DFT results

triclinic SnSi2O6 [P-1, triclinic]
functional: r2SCAN+rVV10
shear modulus: 34 GPa
Young's modulus: 90 GPa

tetragonal In2CsSbTe2 [P-4m2, tetragonal]
functional: r2SCAN+rVV10
shear modulus: 15 GPa
Young's modulus: 38 GPa